First-principles data

A 2D slab of In₂PbF₄ (space group I4/mmm) (4-layer slab) was studied in DFT-LDA, where its energy of cleavage equals 0.5 J m-2.
A substitutional Mn impurity at the Fe site in 3R-cuprous ferrite (sublattice concentration 1/7) was studied in HSE, where its total spin magnetic moment of the cell equals 32 Bohr magnetons and its maximum site-projected spin moment equals 4.142 Bohr magnetons.